First-principles data

Crystal, Symmetry, Case, Functional, Remark, Formation enthalpy [eV]
ordered Mg0.8Zn0.2O, R-3m, "Vac_Zn^{0}, 40-atom cell, from the pure elements", SevenNet-0+D3(BJ) (machine-learned potential), -, 4.8
Pd2BiSb, P-6m2, "Sb_i^{0}, 32-atom cell, from the pure elements", DFT (r2SCAN), doubtful: it includes the strain energy of another functional's geometry, 1.5
Bi5SbSeTe8, P1, "Te_Bi^{0} (site 4 of 5), 30-atom cell, from the pure elements", PBE+D3, doubtful: it includes the strain energy of another functional's geometry, 1.0
CuPt-ordered GaP0.5As0.5, -, "As_P^{0}, 28-atom cell, from the pure elements", WC, doubtful: it includes the strain energy of another functional's geometry, 0.0